## low-density SiO2 glass, reaction Si-O + HCl → Si-Cl + H-O of one molecule with one Si-O bond, in the activated complex for reaction at Si in 4-fold O coordination, cleaving a typical 1.62 Å bond to O that links 2 Si at an angle of 129°
r2SCAN+rVV10 results
remark: the glass is a bond-switching model
q_Bader(attacked Si): 3.21 e
partial charge (Bader) on the leaving O: -1.53 e
Bader charge of the chlorine from the molecule: -0.73 e
net Bader charge on the transferring H: 0.67 e

## OH/H-terminated Si0.5Ge0.5(100) (OH on Si and H on Ge in each dimer, alternating sides of the row), etch step (*Ge)(*GeH)(*Si)Si(OH) + H2O(g) + H2O(g) → (*Ge)(*Si)Si(OH)2 + *GeH2 + H2O(g) (H2O breaking the Si-Ge dimer bond, with a second H2O as the proton's relay), initial coordination shell of Si: O at 1.66 Å, Si at 2.36 Å, two Ge at 2.40 and 2.46 Å, rupture of the 2.46 Å bond, supercell area 1.22 nm²
transition-state theory on HSE06-D3(BJ)//r2SCAN+rVV10 with a ωB97M-V cluster correction results
remark: r2SCAN+rVV10 missed its lab check on barriers; a higher saddle may lie on the way; one random arrangement of the alloy
log10 of the rate constant in s⁻¹ for reaction from the adsorbed state at 25 °C: -7.4
log10 of the rate constant in s⁻¹ for reaction from the adsorbed state at 250 °C: 0.4